Q: What does HSE06+D3 give for monoclinic Bi₄STe₄Se (Cm)?
A: The ΔH_mix relative to Bi₄STe₅ (Cm) and Bi₄SSe₅ (Cm) is -5.994 meV atom⁻¹.